{"compound": "orthorhombic CrTeO6", "space_group": "Pmn21", "system": "lattice parameters set to MoTeO6 values", "method": "rev-vdW-DF2", "remark": "doubtful", "nearest-neighbor distance averaged over all atoms [Å]": 1.791, "avg. NN distance at the Cr site (5 neighbors) [Å]": 1.844}
{"compound": "Pd2Ga", "space_group": "P-62m", "system": "on the lattice of Ag2Ga", "method": "r2SCAN", "nearest-neighbor distance averaged over all atoms [Å]": 2.719, "mean first-shell distance at the Pd site [Å]": 2.914}
{"compound": "hexagonal PtSSe", "space_group": "P-6m2", "system": "lattice parameters set to MoSSe values", "method": "PBE+D3(BJ)", "nearest-neighbor distance averaged over all atoms [Å]": 2.503, "avg. NN distance at the Pt site (6 neighbors) [Å]": 2.503}
{"compound": "monoclinic WCrO6", "space_group": "P21", "system": "+5.4% shear deformation between [001] and [100]", "method": "PBEsol", "nearest-neighbor distance averaged over all atoms [Å]": 1.714, "shortest W nearest-neighbour distance [Å]": 1.783, "distance from tungsten to the furthest atom in its first coordination sphere [Å]": 2.142}
{"compound": "MoO3 (molybdenum trioxide)", "system": "ultrathin sheet, biaxial in-plane strain ε = +2.25%", "method": "PBEsol", "nearest-neighbor distance averaged over all atoms [Å]": 1.765, "thickness between the outermost atoms [Å]": 6.129, "shortest O nearest-neighbour distance [Å]": 1.673, "distance from oxygen to the furthest atom in its first coordination sphere [Å]": 1.961}
{"compound": "orthorhombic PdNiZn2", "space_group": "Pmmm", "system": "+1.2% shear deformation between [100] and [001]", "method": "PBE", "nearest-neighbor distance averaged over all atoms [Å]": 2.567, "shortest Pd nearest-neighbour distance [Å]": 2.641, "distance from palladium to the furthest atom in its first coordination sphere [Å]": 2.829}
{"compound": "monoclinic TiNb2N3", "space_group": "C2/m", "system": "(001) plane strained biaxially by +1.5%, remaining dimensions unchanged", "method": "PBEsol", "nearest-neighbor distance averaged over all atoms [Å]": 2.142, "shortest Ti nearest-neighbour distance [Å]": 2.108, "distance from titanium to the furthest atom in its first coordination sphere [Å]": 2.151}
{"compound": "tetragonal In2GaP3", "space_group": "I-4m2", "system": "(001) plane strained biaxially by -3%, remaining dimensions unchanged", "method": "PBEsol", "nearest-neighbor distance averaged over all atoms [Å]": 2.409, "shortest In nearest-neighbour distance [Å]": 2.477, "distance from indium to the furthest atom in its first coordination sphere [Å]": 2.485}
{"compound": "2H-tungsten diselenide", "system": "(0001) plane strained biaxially by +2.4%, remaining dimensions unchanged", "method": "PBE+D3(BJ)", "nearest-neighbor distance averaged over all atoms [Å]": 2.552, "shortest W nearest-neighbour distance [Å]": 2.552, "distance from tungsten to the furthest atom in its first coordination sphere [Å]": 2.552}
{"compound": "defect chalcopyrite mercury thiogallate", "space_group": "I-4", "system": "(001) plane strained biaxially by +1.5%, remaining dimensions unchanged", "method": "PBEsol", "nearest-neighbor distance averaged over all atoms [Å]": 2.331, "shortest Ga nearest-neighbour distance [Å]": 2.293, "distance from gallium to the furthest atom in its first coordination sphere [Å]": 2.296}
{"compound": "orthorhombic Sc2In3AlN6", "space_group": "Fmmm", "system": "+2.25% shear deformation between [010] and [001]", "method": "r2SCAN", "nearest-neighbor distance averaged over all atoms [Å]": 2.191, "shortest In nearest-neighbour distance [Å]": 2.259, "distance from indium to the furthest atom in its first coordination sphere [Å]": 2.284}
{"compound": "MgZn3GeO6", "space_group": "R3m", "system": "on the lattice of MgZn3SnO6", "method": "PBE", "nearest-neighbor distance averaged over all atoms [Å]": 2.025, "avg. NN distance at the Ge site (7 neighbors) [Å]": 2.116}
{"compound": "orthorhombic SiCO4", "space_group": "C2221", "system": "uniaxially strained by -3.6% along [001], zero transverse strain", "method": "PBEsol", "nearest-neighbor distance averaged over all atoms [Å]": 1.424, "shortest Si nearest-neighbour distance [Å]": 1.627, "distance from silicon to the furthest atom in its first coordination sphere [Å]": 1.638}
{"compound": "Ga5P2As3", "space_group": "Cm", "system": "+4.5% uniaxial strain along [100], other dimensions held", "method": "PBEsol", "nearest-neighbor distance averaged over all atoms [Å]": 2.419, "shortest P nearest-neighbour distance [Å]": 2.386, "distance from phosphorus to the furthest atom in its first coordination sphere [Å]": 2.446}
{"compound": "trigonal Mg5ZnTe6", "space_group": "P31m", "system": "lattice parameters set to ZnCd5Te6 values", "method": "r2SCAN", "nearest-neighbor distance averaged over all atoms [Å]": 2.770, "avg. NN distance at the Mg site (4 neighbors) [Å]": 2.830}
{"compound": "orthorhombic Co4Pt2TiNiAl8", "space_group": "Imm2", "system": "(001) plane strained biaxially by +3%, remaining dimensions unchanged", "method": "PBE", "nearest-neighbor distance averaged over all atoms [Å]": 2.539, "shortest Ni nearest-neighbour distance [Å]": 2.454, "distance from nickel to the furthest atom in its first coordination sphere [Å]": 2.874}
{"compound": "monoclinic Pt2AgCu3", "space_group": "Pm", "system": "lattice parameters set to Ni2AgCu3 values", "method": "PBEsol", "nearest-neighbor distance averaged over all atoms [Å]": 2.478, "avg. NN distance at the Pt site (12 neighbors) [Å]": 2.588}
{"compound": "cubic Ca3In", "space_group": "Fm-3m", "system": "(001) plane strained biaxially by +2%, remaining dimensions unchanged", "method": "r2SCAN", "nearest-neighbor distance averaged over all atoms [Å]": 3.532, "shortest Ca nearest-neighbour distance [Å]": 3.532, "distance from calcium to the furthest atom in its first coordination sphere [Å]": 3.532}
{"compound": "γ-tungsten trioxide", "system": "(001) plane strained biaxially by +2%, remaining dimensions unchanged", "method": "PBEsol", "nearest-neighbor distance averaged over all atoms [Å]": 1.811, "shortest O nearest-neighbour distance [Å]": 1.800, "distance from oxygen to the furthest atom in its first coordination sphere [Å]": 2.100}
{"compound": "cubic LiCdIn2", "space_group": "F-43m", "system": "lattice parameters set to LiMgIn2 values", "method": "PBEsol", "nearest-neighbor distance averaged over all atoms [Å]": 3.054, "avg. NN distance at the Cd site (8 neighbors) [Å]": 3.054}
{"compound": "hexagonal TiWGe", "space_group": "P-62m", "system": "(11-20) plane strained biaxially by +1%, remaining dimensions unchanged", "method": "r2SCAN", "nearest-neighbor distance averaged over all atoms [Å]": 2.604, "shortest W nearest-neighbour distance [Å]": 2.508, "distance from tungsten to the furthest atom in its first coordination sphere [Å]": 2.633}
{"compound": "NbMoS4", "system": "ultrathin sheet", "method": "PBEsol", "nearest-neighbor distance averaged over all atoms [Å]": 2.409, "thickness between the outermost atoms [Å]": 3.117, "cell parameter a [Å]": 3.233, "unit-cell parameter b [Å]": 5.604, "avg. NN distance at the Nb site (6 neighbors) [Å]": 2.442}
{"compound": "lambda-manganese dioxide", "system": "(001) plane strained biaxially by -2.25%, remaining dimensions unchanged", "method": "PBEsol", "nearest-neighbor distance averaged over all atoms [Å]": 1.884, "shortest Mn nearest-neighbour distance [Å]": 1.884, "distance from manganese to the furthest atom in its first coordination sphere [Å]": 1.893}
{"compound": "epsilon-tantalum nitride", "space_group": "P-62m", "system": "(0001) plane strained biaxially by -3%, remaining dimensions unchanged", "method": "PBEsol", "nearest-neighbor distance averaged over all atoms [Å]": 2.038, "shortest N nearest-neighbour distance [Å]": 2.000, "distance from nitrogen to the furthest atom in its first coordination sphere [Å]": 2.114}
{"compound": "Zr3Se2S4", "space_group": "P-1", "system": "+1% biaxial strain in the (001) plane, other dimensions held", "method": "r²SCAN+D3(BJ)", "nearest-neighbor distance averaged over all atoms [Å]": 2.596, "shortest Se nearest-neighbour distance [Å]": 2.697, "distance from selenium to the furthest atom in its first coordination sphere [Å]": 2.700}
{"compound": "Sc2AlN3", "space_group": "Immm", "system": "+3% biaxial strain in the (001) plane, other dimensions held", "method": "r2SCAN", "nearest-neighbor distance averaged over all atoms [Å]": 2.167, "shortest N nearest-neighbour distance [Å]": 2.131, "distance from nitrogen to the furthest atom in its first coordination sphere [Å]": 2.292}
{"compound": "tetragonal MnAu2", "space_group": "I4/mmm", "system": "(001) plane strained biaxially by +2.4%, remaining dimensions unchanged", "method": "PBEsol", "nearest-neighbor distance averaged over all atoms [Å]": 2.792, "shortest Au nearest-neighbour distance [Å]": 2.792, "distance from gold to the furthest atom in its first coordination sphere [Å]": 2.929}
{"compound": "rhombohedral Y3LuO6", "space_group": "R3", "system": "(0001) plane strained biaxially by +3.6%, remaining dimensions unchanged", "method": "PBE", "nearest-neighbor distance averaged over all atoms [Å]": 2.295, "shortest Y nearest-neighbour distance [Å]": 2.301, "distance from yttrium to the furthest atom in its first coordination sphere [Å]": 2.401}
{"compound": "orthorhombic Cd3HgS2Se2", "space_group": "Pmm2", "system": "(100) plane strained biaxially by +1.5%, remaining dimensions unchanged", "method": "PBEsol", "nearest-neighbor distance averaged over all atoms [Å]": 2.592, "shortest Hg nearest-neighbour distance [Å]": 2.589, "distance from mercury to the furthest atom in its first coordination sphere [Å]": 2.673}
{"compound": "cubic Fe4N (tetrairon nitride)", "space_group": "Pm-3m", "system": "+0.5% strain applied along the [001] axis", "method": "PBEsol", "remark": "doubtful", "nearest-neighbor distance averaged over all atoms [Å]": 2.003, "shortest Fe nearest-neighbour distance [Å]": 1.847, "distance from iron to the furthest atom in its first coordination sphere [Å]": 2.621}
{"compound": "orthorhombic In2Ga2SeTe3", "space_group": "Fmm2", "system": "(100) plane strained biaxially by +3%, remaining dimensions unchanged", "method": "r2SCAN", "nearest-neighbor distance averaged over all atoms [Å]": 2.848, "shortest In nearest-neighbour distance [Å]": 2.605, "distance from indium to the furthest atom in its first coordination sphere [Å]": 2.844}
{"compound": "tetragonal AuZn2", "space_group": "I4/mmm", "system": "uniaxially strained by +2.25% along [110], zero transverse strain", "method": "PBEsol", "nearest-neighbor distance averaged over all atoms [Å]": 2.701, "shortest Au nearest-neighbour distance [Å]": 2.716, "distance from gold to the furthest atom in its first coordination sphere [Å]": 2.762}